hexagonal GaTa₄C₂P in #187
functional: DFT (r2SCAN)
real part of the dielectric function at 633 nm: 3.4
imaginary part of the dielectric function at 633 nm: 19